Computed values

monoclinic InAl3P2SbAs [No. 8] (+2% biaxial strain parallel to (100)) was studied in DFT-LDA, where its calculated direct band gap equals 0.647 eV.
rhombohedral GaBPAs [No. 160] was studied in GW (G₀W₀@r²SCAN), where its calculated direct band gap equals 2.086 eV.
Within evGW0@PBEsol, a 2D sheet of In2Si2P3Br3 is found to have a calculated direct band gap of 3.107 eV.
Within HSE06+D3(BJ), triclinic C4H10O [No. 1] is found to have a calculated direct band gap of 7.512 eV.
As measured, Al2O3 (α (sapphire), R-3c) has a band gap of 8.8 eV. post-perovskite Al2O3 was studied in HSE06 hybrid DFT, where its calculated direct band gap equals 6.536 eV.
monoclinic Li2AgAsSeS3 [No. 8] was studied in HSE06 hybrid DFT, where its calculated direct band gap equals 2.787 eV.
orthorhombic SnPbGe4Si10 [No. 38] (-0.75% biaxial strain parallel to (010)) was studied in GLLB-SC, where its calculated direct band gap equals 0.619 eV.
Within HSE06 hybrid DFT, trigonal Fr4K2ICl5 [No. 164] (pressure: 4 GPa) is found to have a calculated direct band gap of 4.491 eV and a directionally averaged hole effective mass (harmonic mean) of 1.350 m₀.